## GeTe2 in I-42d
LDA results
cell volume per atom: 30.8 Å³ per atom